Computed values

## vacant O site with H introduced at the defect near the boundary between Si4O5N2 and (001)-oriented Si, 0.6 Å from interface 2 on the Si side
TASK results
remark: one site in one model; the same calculation in HSE06 missed its lab check
E(0/-1) − E_V, with E_V of Si: 0.73 eV